First-principles data

When the reaction C4H12NSi* + NH3 → C4H14N2Si + H* at a full inhibitor layer of bis(dimethylamino)dimethylsilane (bound by SiMe2(NMe2)2 + H* → SiC4H12N* + C2H7N; 2.1 per nm²) on a-SiO2 slab with 4.1 surface OH per nm² (simulation cell cross-section 1.45 nm²) is calculated with r2SCAN+rVV10 (remark: one patch of a glass that a learned potential made; the slab has a lower form), the length of the new H-O bond in the product is 0.96 angstrom.
When the reaction MoO2Cl* + H2 → MoHOCl(OH)* on amorphous HfO2 with 6.7 OH per nm², carrying the product of O-H* + MoO2Cl2 → O-MoO2Cl* + HCl (1.19 nm² cell) is calculated with r2SCAN+rVV10 (remark: one patch of a glass that a learned potential made), the length of the new H-O bond in the product is 0.96 angstrom and the length of the new Mo-H bond in the product is 1.72 angstrom.